Computed values

1. [11-2] symmetric tilt GB Σ25(534) of body-centred cubic W: RPBE (remark: the same calculation in r2SCAN missed its lab check) EGB 2.274 J m⁻²